Computed values

PET-OMAD-S (machine-learned potential) run on half-Heusler SnPdTi [F-43m, cubic] finished: incompressibility = 130 GPa
HSE run on Sr4ZnMg [P4/mmm] finished: incompressibility = 17 GPa
GGA-PBEsol run on Ti3Ge4Si2 [C222] finished: incompressibility = 136 GPa
DFT-LDA run on Cu2GaBSe4 [I-4] finished: incompressibility = 92 GPa
PET-OMat-S (machine-learned potential) run on orthorhombic Cr2TiMo3V6 [Immm, orthorhombic] finished: incompressibility = 195 GPa
r²SCAN run on cubic ordered Ta0.5Nb0.5 [Fd-3m, cubic] finished: incompressibility = 187 GPa
HSEsol+SOC run on monoclinic TaCa4SbN6 [C2, monoclinic] finished: incompressibility = 123 GPa
rigid-ion Morse (force field) run on cubic TiSiO4 [F-43m, cubic] finished: incompressibility = 109 GPa
MACE-MPA-0 (machine-learned potential) run on tetragonal PtBaN [P4_2/mmc, tetragonal] finished: incompressibility = 75 GPa
GGA-PBEsol run on rhombohedral HgRb4Sb2 [R-3m, rhombohedral] finished: incompressibility = 12 GPa
HSE run on Sr2CoAuC [P4/mmm] finished: incompressibility = 66 GPa
HISS run on HfRuVSi2 [I-4m2] (remark: doubtful) finished: incompressibility = 192 GPa